First-principles data

conversion of surface-bound Rh(N,N′-dimethylacetamidinato)(CO)2 into Rh(CH3NC(CH3)NCH2)(CO)2* and an adsorbed H atom on a (111) rhodium surface with a coadsorbed C2H5 layer of 5.1 per nm², 1.57 nm² cell, Me-amd: N,N'-dimethylacetamidinate by RPBE//rev-vdW-DF2 (remark: any barrier to entering the layer is left out) => transition-state energy referenced to the vapour-phase reactant 3.26 eV
reaction Ir(MeCp)(chd)* → Ir(chd)* + (MeCp)* on Ir(211) precovered with 7.7 O per nm², 1.82 nm² cell, chd: 1,3-cyclohexadiene by rev-vdW-DF2 (remark: this method missed its lab check on clean surfaces' barriers) => transition-state energy referenced to the vapour-phase reactant -2.33 eV
reaction Mo(PhEt)2* → Mo(cyclo[C(CHCH3)CHCHCHCHCH])(PhEt)* + H* on Mo(321) precovered with 7.8 H per nm², 1.67 nm² cell, PhEt: ethylbenzene by optB88-vdW//rev-vdW-DF2 (remark: the same calculation in rev-vdW-DF2 missed its lab check on clean surfaces' barriers; any barrier to entering the layer is left out) => transition-state energy referenced to the vapour-phase reactant -3.98 eV
the reaction Ru(Me-amd)2(CO)2* → Ru(Me-amd)2(CO)* + CO* on Ru(0001) precovered with 4.4 C2H5 per nm², 1.59 nm² cell, Me-amd: N,N'-dimethylacetamidinate by r2SCAN+rVV10//rev-vdW-DF2 (remark: the same calculation in rev-vdW-DF2 missed its lab check on clean surfaces' barriers; the barrier may be too high, as the path starts above the reactants' lowest state; the layer rearranges into a higher form than its reference, and a lower one may exist; the search may have missed a lower arrangement of the layer) => transition-state energy referenced to the vapour-phase reactant -1.96 eV